Computed values

Task: estimate the DD-PBE0 on HSE06 geometries result for the (S(O)–S(O)) defect complex in monoclinic hafnium(IV) oxide (No. 14) (charge -1, spin 1/2, on the O site with 3 Hf at a mean 2.08 Å and the O site with 3 Hf at a mean 2.08 Å, about C1 symmetry, nucleus: Hf with 7 O at 2.04 to 2.28 Å, 3.35 Å from the atom with the most spin).
Answer: net spin on the atom (in its Voronoi cell) 0.059 electrons

Q: What does DD-PBE0 on HSE06 geometries give for the (N(O)–N(O)) defect complex in cubic yttrium sesquioxide (charge -1, spin 1/2, about C2 symmetry, nucleus: Y with 1 N at 2.29 Å and 5 O at 2.29 to 2.34 Å, 2.29 Å from the atom with the most spin, mean of 2 alike) (remark: this charge is never the stable one)?
A: The net spin on the atom (in its Voronoi cell) is -0.004 electrons.